Calculated properties

formula & symmetry & case & method & remark & result \\
\hline
SrPtSb & P-6m2, hexagonal & cell and coordinates from the r²SCAN meta-GGA & HSE06 + Boltzmann transport with a constant relaxation time & the same calculation in r2SCAN missed its lab check on Hall coefficients for a constant mean free path; without dispersion, so weakly bound layers or chains may lie too far apart; so anisotropic that a polycrystal's value can lie far from the mean & low-field Hall coefficient R_0 for H ∥ a at T = 295 K 2.04 ×10⁻¹⁰ m³/C; low-field ordinary Hall coefficient R_H at 295 K for B ∥ c 6.25 ×10⁻¹⁰ m³/C; ordinary R_H at 295 K (low-field limit, directional average, negative if electron-like) 3.44 ×10⁻¹⁰ m³/C \\
AuCu3-type ScIn3 & Pm-3m, cubic & cell and coordinates from the r²SCAN meta-GGA & r2SCAN+SOC + Boltzmann transport with a constant relaxation time & the same calculation in r2SCAN missed its lab check on Hall coefficients for a constant mean free path & ordinary Hall coefficient for ω_cτ ≪ 1 at 295 K (R_H < 0 for electrons) -4.08 ×10⁻¹⁰ m³/C \\
Sc5Pd4Si6 & Immm & r2SCAN structure, axes a < b < c & HSE06 + Boltzmann transport with a constant relaxation time & the same calculation in r2SCAN missed its lab check on Hall coefficients for a constant mean free path; so anisotropic that a polycrystal's value can lie far from the mean & low-field Hall coefficient R_0 for H ∥ a at T = 295 K -6.97 ×10⁻¹⁰ m³/C; ordinary Hall coefficient R_0 at 295 K in a weak field parallel to b (negative for electron-like carriers) 16.7 ×10⁻¹⁰ m³/C; low-field ordinary Hall coefficient R_H at 295 K for B ∥ c 18.1 ×10⁻¹⁰ m³/C; ordinary R_H at 295 K (low-field limit, directional average, negative if electron-like) 9.26 ×10⁻¹⁰ m³/C \\
D022 Al3Hf & - & cell and coordinates from the r²SCAN meta-GGA & LAK + Boltzmann transport with a constant relaxation time & the same calculation in r2SCAN missed its lab check on Hall coefficients for a constant mean free path; a component's sign depends on the scattering that is assumed & low-field Hall coefficient R_0 for H ∥ a at T = 295 K -0.364 ×10⁻¹⁰ m³/C; low-field ordinary Hall coefficient R_H at 295 K for B ∥ c 1.01 ×10⁻¹⁰ m³/C; ordinary R_H at 295 K (low-field limit, directional average, negative if electron-like) 0.094 ×10⁻¹⁰ m³/C \\
Ni13In9 & C2/m, monoclinic & r2SCAN-relaxed structure, b < c < a & HSE06 + Boltzmann transport with a constant relaxation time & the same calculation in r2SCAN missed its lab check on Hall coefficients for a constant mean free path & ordinary R_H at 295 K (low-field limit, directional average, negative if electron-like) -0.760 ×10⁻¹⁰ m³/C \\
BaIn & Cmcm, orthorhombic & r²SCAN geometry, c < a < b setting & LAK + Boltzmann transport with a constant mean free path & the same calculation in r2SCAN missed its lab check; the mean Hall coefficient's sign depends on the scattering that is assumed & low-field Hall coefficient R_0 for H ∥ a at T = 295 K 5.65 ×10⁻¹⁰ m³/C; ordinary Hall coefficient R_0 at 295 K in a weak field parallel to b (negative for electron-like carriers) 1.94 ×10⁻¹⁰ m³/C; low-field ordinary Hall coefficient R_H at 295 K for B ∥ c -6.44 ×10⁻¹⁰ m³/C; ordinary R_H at 295 K (low-field limit, directional average, negative if electron-like) 0.385 ×10⁻¹⁰ m³/C \\
B2 CaHg & - & cell and coordinates from the r²SCAN meta-GGA & LAK + Boltzmann transport with a constant mean free path & the same calculation in r2SCAN missed its lab check; the mean Hall coefficient's sign depends on the scattering that is assumed & ordinary Hall coefficient for ω_cτ ≪ 1 at 295 K (R_H < 0 for electrons) 0.368 ×10⁻¹⁰ m³/C \\
LaPdSn & Pnma, orthorhombic & r2SCAN-relaxed structure, b < a < c & r2SCAN + Boltzmann transport with a constant mean free path & this method missed its lab check & low-field Hall coefficient R_0 for H ∥ a at T = 295 K 5.54 ×10⁻¹⁰ m³/C; ordinary Hall coefficient R_0 at 295 K in a weak field parallel to b (negative for electron-like carriers) -4.67 ×10⁻¹⁰ m³/C; low-field ordinary Hall coefficient R_H at 295 K for B ∥ c 4.06 ×10⁻¹⁰ m³/C; ordinary R_H at 295 K (low-field limit, directional average, negative if electron-like) 1.65 ×10⁻¹⁰ m³/C \\